F interstitial in 2:1:2 (In:Ga:Zn) amorphous In-Ga-Zn oxide (averaged across sites) was studied in DD-PBE0 + transition-state theory with r2SCAN prefactors (remark: a learned potential made the glass; not checked against measurements; a lower hop is often missed; one hop doesn't show how mobile it is), where its lg of the lowest-barrier F migration-hop rate in s⁻¹, charge -1, at 100 °C equals 2.6, its lg of the lowest-barrier F migration-hop rate in s⁻¹, charge -1, at 250 °C equals 5.6 and its lg of the lowest-barrier F migration-hop rate in s⁻¹, charge -1, at 400 °C equals 7.2.
An O atom (bonded to 1 In, 2 Ga and 1 Zn; 2.59 Å from the defect) at interstitial H (charge +1; as a hydroxyl; nearest metals Zn at 2.3 Å, Zn at 2.4 Å, Ga at 2.4 Å, Ga at 2.5 Å and In at 3.0 Å) in amorphous indium gallium zinc oxide with an atomic ratio of In:Ga:Zn = 2:3:1 was studied in HSE06 on r2SCAN geometries (remark: such values missed their lab check; a learned potential made the glass), where its ¹⁷O quadrupole coupling constant (C_Q) equals 1.94 MHz.
Within r2SCAN on HSE06 geometries, the nitrogen-vacancy pair (N_O–Vac_Al) in theta-alumina (charge +1, spin 1/2, on the Al site with 4 O at a mean 1.77 Å and the O site with 3 Al at a mean 1.83 Å, about C1 symmetry, nucleus: O with 3 Al at 1.76 to 1.89 Å, 2.48 Å from the atom with the most spin) is found to have a ¹⁷O nuclear quadrupole coupling e²Qq/h of 2.71 MHz and an integrated spin magnetization in the atom's Voronoi volume of 0.009 electrons.
a Si dangling bond (backed by two O and one Si) with added O near the interface of SiO2 on Si(001) (model 2) (distance from interface 1 into the amorphous SiO2: 0.9 Å) was studied in HSE06 (remark: one site in one model; the defect moves or rebonds away from this site; the site was built around H, so may be tight; a lower structure may be missing; the passivant also bonds to other atoms; not checked against measurements), where its defect passivation energy with chemical potentials set by O2 molecules (Fermi energy at Si midgap, negative if exothermic) equals -2.76 eV and its defect passivation reaction energy from H2O evolving H2, exothermic negative, EF at midgap of Si equals -0.15 eV.
the transition state of the gas-phase oxidative addition Ir(Me-amd)(CO)2 + HI → IrH(Me-amd)I(CO)2 (singlet path; Me-amd: N,N'-dimethylacetamidinate) was studied in ωB97X-D3(BJ), where its breaking I–H bond length equals 1.97 Å, its I–H Mayer BO (bond being broken) equals 0.45, its Ir-I distance (forming bond) equals 3.06 Å, its Mayer bond order of the forming Ir-I bond equals 0.39, its Ir-H distance (forming bond) equals 1.63 Å and its Mayer bond order of the forming Ir-H bond equals 0.55.
An O atom (neighbours Ga at 1.86 Å (which has 4 O), Ga at 1.90 Å (5 O), In at 2.10 Å (6 O)) in amorphous In-Ga mixed oxide with a molar In-to-Ga ratio of 1:1 (melt-quench model no. 7, without defects) was studied in r2SCAN (remark: not checked against measurements; a learned potential made the glass), where its initial-state O 1s core-level binding energy shift relative to the O average in the defect-free film equals -0.37 eV.
Within PBEsol on HSE06 geometries, the aluminum-aluminum pair (Al_Ge–Al_Ge) in hexagonal germanium dioxide (charge -1, spin 1/2, about C1 symmetry, nucleus: Ge with 4 O at 1.70 to 1.75 Å, 3.66 Å from the atom with the most spin) is found to have a CQ(⁷³Ge) of 23.0 MHz and an integrated spin magnetization in the atom's Voronoi volume of 0.000 electrons.
the reaction 2 Ni(EtCp)2(g) + 3 Al(CH3)3(g) → Ni2Al3(s) + 4 cyclo[C(CHCH3)CHCHCHCH](g) + 5/4 C2H4(g) + 13/2 CH4(g) was studied in ωB97M(2) with measured sublimation enthalpies and rev-vdW-DF2's formation energy of the solid (remark: the same calculation in ωB97M-V missed its lab check), where its reaction enthalpy at 298 K equals -0.58 eV.
A freestanding (001) thin film (t = 1.94 nm) of Al3Zr (zirconium trialuminide) (I4/mmm, #139) (D0₂₃ structure, 13 atomic layers, Al-terminated on both faces with the cut 2.14 Å above the next Al/Zr layer, 300 K, current along [010], projected onto atomic spheres) was studied in r2SCAN, where its fraction of the ballistic conductance carried by layer 1 from the top (Al) equals 9.5 %, its fraction of the ballistic conductance carried by layer 2 from the top (Al) equals 1.7 %, its fraction of the ballistic conductance carried by layer 3 from the top (Zr) equals 17.0 %, its fraction of the ballistic conductance carried by layer 4 from the top (Al) equals 4.0 %, its fraction of the ballistic conductance carried by layer 5 from the top (Zr) equals 14.6 % and its fraction of the ballistic conductance carried by layer 6 from the top (Al) equals 1.7 %.
Within PBEsol on r2SCAN geometries, Y migration by the vacancy mechanism in Ru2Al3 (I4/mmm) (on Al's site, paired with a vacancy of Al) (remark: the same calculation in r2SCAN missed its lab check; an upper bound) is found to have a diffusion activation energy at constant vacancy concentration of 1.26 eV.
Within RPBE, W substituting for Ru at the coincidence interface of RuAl(110) with O-terminated α-quartz SiO2(0001) (one solute atom per 1.26 nm², matched at 10:6 surface cells, rotated by 0°, SiO2 strained by 1.1% and -1%) (remark: the same calculation in r2SCAN missed its lab check; an idealized interface, with no sites tried inside the SiO2; the partner has distorted; the host has moments that may be an artifact; the interface was relaxed in a higher electronic state; the conductor would break within itself first; the fracture surfaces are metastable; the bare oxygen-rich face may have a lower form) is found to have a ΔW_sep per solute atom (Rice-Wang), solute on the RuAl fracture surface, negative for embrittlement of 0.22 eV.
Hf on Si's site next to a vacancy of N in β-Si3N4 (P63/m) (on the N site with 3 Si neighbours at a mean 1.73 Å, net spin 1 μB at charge +2 and 0 μB at charge +1) was studied in HISS (remark: one charge is never the lowest (negative U); this method missed its lab check), where its (+/2+) level relative to the valence band maximum equals 0.68 eV and its (+/2+) level's depth below the conduction band minimum equals 5.95 eV.